{"compound": "SiO₂ film on (11̄00)-oriented 4H-SiC", "system": "interstitial C (charge +1; spin moment 1 μB; 0.9 Å into the 4H-SiC from the interface; nearest its centre are C at 0.0 Å, C at 1.5 Å and C at 1.5 Å) in a stack", "method": "PBEsol on HSE06 geometries", "remark": "atoms' shifts narrowly missed their lab check; one small model of the interface; includes a wider rearrangement of the stack; atoms move off their sites", "defect-induced initial-state C 1s binding-energy shift for one atom 1.5 Å from the defect center (3rd highest value among 3 site types at that distance) [eV]": 0.10, "initial-state C 1s core-electron binding energy shift (ΔCEBE) induced by the defect on one atom lying 1.5 Å from its centre, the 2nd of 3 classes at that radius from highest to lowest value [eV]": 1.43, "defect-induced C 1s XPS binding energy shift in the initial-state approximation for the one atom of the highest-valued of 3 types located 1.5 Å from the center of the defect [eV]": 1.62, "initial-state Si 2p XPS shift produced by the defect at a single atomic site 2.5 Å from its center [eV]": 1.18, "initial-state O 1s XPS shift produced by the defect at a single atomic site 2.6 Å from its center [eV]": 0.86, "mean initial-state Si 2p core-level shift (CLS) in binding energy due to the defect for 2 atoms at 2.6 Å from its centre [eV]": 0.55}